Within HISS+SOC, the (10-10) surface plane of Mg3Y3PtSi2 (P-62m) (18.6 Å film) is found to have a density of states within about 0.2 eV of the Fermi level of 0.222 states/eV per atom.
An As dopant on a Si site (AsSi) (next to 2 Ge and 2 Sn) in Sn3Ge3Si2 (Pmm2) (1 in 8) was studied in r²SCAN, where its lattice constant a equals 4.235 Å, its lattice constant b equals 4.233 Å, its lattice constant c equals 11.94 Å, its mean distance from the doped site to its 4 nearest neighbours equals 2.639 Å and its change in volume per atom equals 1.127 %.
Within SOGGA, SrCoSeO6 (P312) is found to have a density of states within about 0.4 eV of the Fermi level of 0.406 states/eV per atom, a spin polarisation near the Fermi level of -70.37 % and a largest spin moment on one atom of 0.673 μB.
Within r²SCAN+SOC, the (10-10) surface plane of YAuIn (P-62m) (13.2 Å film) is found to have a density of states within about 0.2 eV of the Fermi level of 0.600 states/eV per atom.
Within PBEsol, the (010) surface plane of Ca3Ga2Ge4 (C2/m) (4.1 Å film) is found to have a surface energy of 0.90 J/m2.
cubic Laves phase NbCr2 was studied in WC, where its density of states within about 0.4 eV of the Fermi level equals 1.146 states/eV per atom.
The (001) surface plane of NbPtGe (Pnma) (11.2 Å film) was studied in optB88-vdW, where its work function equals 4.60 eV.
A (010) film of IrCo (about 8 Å thick ({0001} on the underlying hexagonal axes), with Ni for the outermost Co) was studied in PBEsol, where its calculated band gap equals 0.00 eV.
Within mBEEF, a Fe dopant on an In site (FeIn) in Pd3In (Pm-3m) (1 in 8) is found to have a density of states within about 0.4 eV of the Fermi level of 0.716 states/eV per atom, a spin polarisation near the Fermi level of -8.84 %, a net spin moment of the cell of 5.832 μB and a largest spin moment on one atom of 3.570 μB.
Within r²SCAN, the (100) surface plane of Ag5Cu3 (I4mm) (9.9 Å film) is found to have a mean distance to the nearest neighbour of 2.615 Å, a distance between the film's outermost nuclei of 8.086 Å and a shortest distance between two atoms of 2.429 Å.
Within PBEsol, the (010) surface of Ga3Al2NP4 (Cm) (7.5 Å film) is found to have a surface energy of 0.85 J/m2.
Within optPBE-vdW, a neutral missing N atom (VN) (4-fold site) in PdNi3N (Cm) (30-atom cell, from the pure elements) (remark: doubtful: it includes the strain energy of another functional's geometry) is found to have a formation energy of -0.18 eV.
Within HSE12, Hf2ZrS3Se3 (R3) is found to have a calculated band gap of 1.62 eV.
The (010) surface of Nb2IrPdSi2 (Pmc21) (22.0 Å film) was studied in LDA (remark: doubtful: it includes the strain energy of another functional's geometry), where its surface energy equals 3.22 J/m2.
Neutral Fe on the Ni site (FeNi) (site 1 of 2) in FePdNi6 (P-6m2) (24-atom cell) was studied in PBEsol, where its density of states within about 0.4 eV of the Fermi level equals 1.138 states/eV per atom, its spin polarisation near the Fermi level equals -60.23 %, its net spin moment of the cell equals 23.18 μB and its largest spin moment on one atom equals 2.898 μB.
A Hf dopant on a vanadium site (Hf_V) in V2PtSi2 (P4/mbm) (1 in 12) was studied in HSE06 (remark: doubtful: it includes the strain energy of another functional's geometry), where its substitution energy equals -0.66 eV.
An As dopant on a S site (AsS) (site 2 of 3) in Hf3Ta2S3Se7 (P3m1) (1 in 9) was studied in r²SCAN+D3(BJ), where its density of states within about 0.4 eV of the Fermi level equals 0.331 states/eV per atom.
Within HSE12s, an atomically thin sheet of Zr2Sn3Se10 (C2/m) (1 layer) is found to have an ionization potential of 6.49 eV.
Within PET-OMAD-S (machine-learned potential), Al6P5As (C2) is found to have a shear modulus (Hill average) of 41.44 GPa, a Young's modulus (Hill average) of 106.0 GPa, a highest zone-centre vibration of the computed cell of 430.0 cm⁻¹, a Poisson's ratio (Hill average) of 0.279, a Vickers hardness (empirical estimate) of 6.258 GPa and a longitudinal speed of sound in a polycrystal of 7.207 km/s.
Within HSE06, RbNaTa2O6 (P4/mmm) is found to have a calculated widest gap near the Fermi level of 3.520 eV and a calculated gap between filled and empty levels of 3.520 eV.
Cu2C2N2SeS (Pm) was studied in LDA, where its calculated band gap equals 1.80 eV.
Within r²SCAN, the (001) surface plane of Cr2Hf2C3 (C2/m) (4.8 Å film) is found to have a magnetic moment of 0.95 μB/atom.
Within r²SCAN, Cr substituting for Li (site 1 of 2) in hexagonal LiO (P63/mmc) (1 in 36) (remark: doubtful) is found to have a net spin moment of the cell of 1 μB.
Within PBEsol+DMFT, a neutral missing Rh atom (VRh) in FeRhNi2 (P4/mmm) (32-atom cell) is found to have a largest lasting moment of a d shell in the paramagnet of 2.688 μB and a largest instantaneous moment of a d shell of 2.881 μB.